DFT results

layer of sphalerite-structure BP 6 micrometres thick containing 2 × 10¹⁵ dopants per cubic centimetre
functional: GGA-PBEsol
ΔE_f relative to the binaries: 0.0 meV atom⁻¹

2.6 µm of 2H-Al2GaInN4, doped to 1e16 cm⁻³
functional: GGA-PBEsol
ΔE_f relative to the binaries: 67.5 meV atom⁻¹